First-principles data

formula	symmetry	theory	result
CuMnS2	#8	r2SCAN	electrons per atom (filled shells, Cu 3d) 9.6; band centre from the Fermi level (filled shells, Cu 3d) -2.41 eV; electrons per atom (filled shells, Mn 3d) 5.4; band centre from the Fermi level (filled shells, Mn 3d) -3.15 eV; electrons per atom (filled shells, S 3p) 4.8; band centre from the Fermi level (filled shells, S 3p) -3.68 eV
Ag2In3Sn4	#12	r2SCAN	electrons per atom (filled shells, Ag 4d) 9.8; band centre from the Fermi level (filled shells, Ag 4d) -5.30 eV; electrons per atom (filled shells, In 5s) 1.4; band centre from the Fermi level (filled shells, In 5s) -4.75 eV; electrons per atom (filled shells, In 5p) 1.7; band centre from the Fermi level (filled shells, In 5p) -3.67 eV
C6H5Cl2N	P21/c	r²SCAN+rVV10	electrons per atom (filled shells, Cl 3p) 5.1; band centre from the valence band top (filled shells, Cl 3p) -3.59 eV
Fr2KYAt6	#225	r²SCAN+rVV10	electrons per atom (filled shells, K 3p) 6.0; band centre from the valence band top (filled shells, K 3p) -13.03 eV; electrons per atom (filled shells, Y 4d) 1.8; band centre from the valence band top (filled shells, Y 4d) -1.97 eV; electrons per atom (filled shells, At 6p) 5.5; band centre from the valence band top (filled shells, At 6p) -1.14 eV
Cs2AgBaBr5	#36	r²SCAN+rVV10	electrons per atom (filled shells, Br 4p) 5.7; band centre from the valence band top (filled shells, Br 4p) -1.68 eV
CsAlVO(PO4)2·H2O	#14	r²SCAN+U	electrons per atom (filled shells, H 1s) 0.3; band centre from the valence band top (filled shells, H 1s) -8.44 eV; electrons per atom (filled shells, P 3p) 1.1; band centre from the valence band top (filled shells, P 3p) -6.86 eV; electrons per atom (filled shells, O 2p) 5.0; band centre from the valence band top (filled shells, O 2p) -4.43 eV
La2Pt4GaSi3	P-4m2	r2SCAN	electrons per atom (filled shells, Ga 4s) 1.1; band centre from the Fermi level (filled shells, Ga 4s) -6.88 eV; electrons per atom (filled shells, Ga 4p) 2.1; band centre from the Fermi level (filled shells, Ga 4p) -3.60 eV; electrons per atom (filled shells, Si 3p) 2.8; band centre from the Fermi level (filled shells, Si 3p) -3.90 eV
BaHgSnSe4	#40	r²SCAN+rVV10	electrons per atom (filled shells, Sn 5p) 2.1; electrons per atom (filled shells, Se 4p) 4.8; band centre from the valence band top (filled shells, Se 4p) -1.77 eV